DFT results

With DFT-PBE, we obtain for the (010) surface of TiVSi4 (P21/m) (5.3 Å film) a mean nearest-neighbor separation of 2.465 Å, a film thickness t from the outermost nuclear positions of 3.837 Å and a shortest interatomic contact of 2.374 Å.

With PBE+D3(BJ), we obtain for a two-dimensional structure of Ta₂WS₆ (Cm, #8) (2L) a mean nearest-neighbor separation of 2.429 Å, a thickness excluding van der Waals radii of 9.083 Å and an average interlayer spacing of 5.953 Å.

Calculations on a two-dimensional structure of In₄Te₂SeS (Pm, #6) (2L) with PBE+D3(BJ) yield a mean nearest-neighbor separation of 2.670 Å, a thickness excluding van der Waals radii of 14.30 Å and an average interlayer spacing of 8.542 Å.

Calculations on the (1 1 0) surface plane of PbSnTe₂ (P4/mmm, #123) (film thickness 6.4 Å) with DFT-r2SCAN yield a mean nearest-neighbor separation of 2.946 Å, a film thickness t from the outermost nuclear positions of 3.330 Å and a shortest interatomic contact of 2.894 Å.

With PBE+D3(BJ), we obtain for a two-dimensional structure of HfTiN₂Cl₂ (Pmm2, #25) (2L) a mean nearest-neighbor separation of 2.204 Å, a thickness excluding van der Waals radii of 13.36 Å and an average interlayer spacing of 7.945 Å.

Calculations on a sheet of ZrNBr (Pmmn) (1 layer) with PBE+D3(BJ) yield a mean nearest-neighbor separation of 2.347 Å, a thickness excluding van der Waals radii of 5.964 Å, an a of 3.603 Å and a lattice constant b of 4.104 Å.

With DFT-PBE, we obtain for the (1 0 0) surface plane of Co₂NiSi₆ (I4/mmm, #139) (film thickness 5.7 Å) a mean nearest-neighbor separation of 2.305 Å, a film thickness t from the outermost nuclear positions of 3.795 Å and a shortest interatomic contact of 2.284 Å.

With DFT-PBEsol, we obtain for the (1 1 0) surface plane of TiO₂(B) (C2/m, #12) (film thickness 10.7 Å) a mean nearest-neighbor separation of 1.829 Å, a film thickness t from the outermost nuclear positions of 9.805 Å and a shortest interatomic contact of 1.759 Å.

With DFT-PBEsol, we obtain for the (001) surface of WMo2Si6 (C222) (19.7 Å film) a mean nearest-neighbor separation of 2.517 Å, a film thickness t from the outermost nuclear positions of 17.61 Å and a shortest interatomic contact of 2.427 Å.

With DFT-PBEsol, we obtain for the (1 0 0) surface plane of Ga₃AsP₂ (Cmc2₁, #36) (film thickness 11.6 Å) a mean nearest-neighbor separation of 2.343 Å, a film thickness t from the outermost nuclear positions of 10.08 Å and a shortest interatomic contact of 2.293 Å.

With DFT-PBE, we obtain for the (101̄0) surface plane of Mg₅Ge (R32, #155) (film thickness 9.4 Å) a mean nearest-neighbor separation of 2.843 Å, a film thickness t from the outermost nuclear positions of 8.816 Å and a shortest interatomic contact of 2.682 Å.

Calculations on Ba₂ReGeO₆ (P3̄m1, #164) with DFT-PBEsol (remark: doubtful) yield a mean nearest-neighbor separation of 2.128 Å.

Calculations on the (11-20) surface of hcp Ru (P63/mmc) (8.2 Å film) with DFT-PBE yield a mean nearest-neighbor separation of 2.598 Å, a film thickness t from the outermost nuclear positions of 6.608 Å and a shortest interatomic contact of 2.594 Å.

Calculations on a two-dimensional structure of HfSeTe (P3m1, #156) (3L) with PBE+D3(BJ) yield a mean nearest-neighbor separation of 2.734 Å, a thickness excluding van der Waals radii of 16.15 Å and an average interlayer spacing of 6.387 Å.

Calculations on a two-dimensional structure of Hf₂TiS₃Se₃ (Cm, #8) (layer number N = 1) with r2SCAN+D3(BJ) yield a mean nearest-neighbor separation of 2.525 Å, a thickness excluding van der Waals radii of 3.081 Å, an a of 3.626 Å and a lattice constant b of 18.83 Å.

With DFT-PBE, we obtain for the (001) surface of Fe2Pt3Ni (P2/m) (6.6 Å film) a mean nearest-neighbor separation of 2.630 Å, a film thickness t from the outermost nuclear positions of 4.352 Å and a shortest interatomic contact of 2.621 Å.

With DFT-PBE, we obtain for the (0 1 0) surface plane of HfTiSi₂ (Pmc2₁, #26) (film thickness 5.1 Å) a mean nearest-neighbor separation of 2.517 Å, a film thickness t from the outermost nuclear positions of 4.284 Å and a shortest interatomic contact of 2.393 Å.

Calculations on a two-dimensional structure of HfNbSe₄ (P2/m, #10) (2L) with PBE+D3(BJ) yield a mean nearest-neighbor separation of 2.619 Å, a thickness excluding van der Waals radii of 9.378 Å and an average interlayer spacing of 6.080 Å.

With PBE+D3(BJ), we obtain for a two-dimensional structure of HfZrTi₂Se₈ (P2/m, #10) (2L) a mean nearest-neighbor separation of 2.585 Å, a thickness excluding van der Waals radii of 9.215 Å and an average interlayer spacing of 5.997 Å.

Calculations on the (101̄0) surface plane of LuY (R3̄m, #166) (film thickness 5.0 Å) with DFT-PBEsol yield a mean nearest-neighbor separation of 3.218 Å, a film thickness t from the outermost nuclear positions of 3.462 Å and a shortest interatomic contact of 3.184 Å.

Calculations on the (100) surface of TaTiSi2 (Cmmm) (10.7 Å film) with DFT-PBE yield a mean nearest-neighbor separation of 2.580 Å, a film thickness t from the outermost nuclear positions of 9.049 Å and a shortest interatomic contact of 2.534 Å.

Calculations on the (0 0 1) surface plane of cubic NiP₂ (Pa3̄, #205) (film thickness 5.4 Å) with DFT-PBEsol yield a mean nearest-neighbor separation of 2.134 Å, a film thickness t from the outermost nuclear positions of 3.373 Å and a shortest interatomic contact of 2.126 Å.

Calculations on a (101) thin film of CuO (thickness of about 8 Å, with substitution of the outermost O by S) with DFT-PBEsol yield a mean nearest-neighbor separation of 1.942 Å, a thickness excluding van der Waals radii of 7.499 Å and a separation between a replacement atom and the closest atom in the rest of the thin film of 2.115 Å.

Calculations on the (101̄0) surface plane of Ta₂Nb₂BC (P3̄m1, #164) (film thickness 8.1 Å) with DFT (LDA) yield a mean nearest-neighbor separation of 2.155 Å, a film thickness t from the outermost nuclear positions of 6.708 Å and a shortest interatomic contact of 2.089 Å.

With DFT-r2SCAN, we obtain for the (1 0 0) surface plane of ThNi (Pnma, #62) (film thickness 6.9 Å) a mean nearest-neighbor separation of 2.691 Å, a film thickness t from the outermost nuclear positions of 5.819 Å and a shortest interatomic contact of 2.647 Å.

With DFT-PBEsol, we obtain for the (0 1 0) surface plane of Pt₂GeSi (P2₁/m, #11) (film thickness 7.3 Å) a mean nearest-neighbor separation of 2.394 Å, a film thickness t from the outermost nuclear positions of 5.886 Å and a shortest interatomic contact of 2.346 Å.

With DFT-PBE, we obtain for the (1 1 0) surface plane of L10 NiCu (film thickness 3.5 Å) a mean nearest-neighbor separation of 2.427 Å, a film thickness t from the outermost nuclear positions of 1.802 Å and a shortest interatomic contact of 2.379 Å.

With DFT-PBEsol, we obtain for the (112̄0) surface plane of LiOsO₃ (R3̄c, #167) (film thickness 5.1 Å) a mean nearest-neighbor separation of 1.867 Å, a film thickness t from the outermost nuclear positions of 4.797 Å and a shortest interatomic contact of 1.759 Å.

With DFT-PBE, we obtain for the (0 0 1) surface plane of Ni₃Bi₄ (C2/m, #12) (film thickness 11.1 Å) a mean nearest-neighbor separation of 2.604 Å, a film thickness t from the outermost nuclear positions of 9.328 Å and a shortest interatomic contact of 2.457 Å.

Calculations on the (0 1 0) surface plane of Mg₂Cd₃SeTe₄ (Cm, #8) (film thickness 6.9 Å) with DFT-PBE yield a mean nearest-neighbor separation of 2.718 Å, a film thickness t from the outermost nuclear positions of 5.086 Å and a shortest interatomic contact of 2.567 Å.

With DFT-PBEsol, we obtain for the (001) surface of MgCuAl2 (Cmcm) (3.6 Å film) a mean nearest-neighbor separation of 2.525 Å, a film thickness t from the outermost nuclear positions of 2.665 Å and a shortest interatomic contact of 2.488 Å.

Calculations on the (0 1 0) surface plane of InAl₄As₄Sb (Imm2, #44) (film thickness 4.1 Å) with DFT (LDA) yield a mean nearest-neighbor separation of 2.430 Å, a film thickness t from the outermost nuclear positions of 3.136 Å and a shortest interatomic contact of 2.375 Å.